crystal  space group  theory  total magnetic moment per atom [Bohr magnetons per atom]
BaRh  P63/mmc  r2SCAN+rVV10  0.36
dicobalt phosphide  Pnma  r2SCAN  0.00
BaSr2Zn2Ga2  R-3m  r2SCAN+rVV10  0.10
Sr2MgOsO6  I4/m  r2SCAN  0.20
GaCrNbO6  P42nm  r2SCAN  0.22
nickel ditelluride  Pa-3  r2SCAN  0.00
Ba2IrO5  Pnma  r2SCAN  0.00
U2O2Cl5  Cmmm  r2SCAN  0.33
Sc12Fe6Sn  Im-3  r2SCAN  0.41
Y2Cu(SO4)2(TeO3)2  P-1  r2SCAN  0.00
GaRuO4  P21/c  r2SCAN  0.00
CaCoNiSi2  I-4m2  r2SCAN  0.00